DFT results

When ethanethiol adsorbed on clean Cu(111) (molecular adsorption, coverage 1.14 nm⁻²) is calculated with vdW-DF2, the shortest S(adsorbate)-Cu(surface) bond length is 2.59 Å.